- interstitial O near the interface of amorphous SiO2 on amorphous InGaZnO4, 3.2 Å into the amorphous InGaZnO4 from interface 2, bonded to 2 In + 1 O at charge +1, bonded to 3 In + 1 Zn at charge -2: DFT-r2SCAN (remark: one site in one model; one charge is only metastable; the glass itself may hold the carrier; includes a wider rearrangement of the stack; the same calculation in HSE06 missed its lab check) ε(0/-1) − E_VBM, a-InGaZnO4 1.91 eV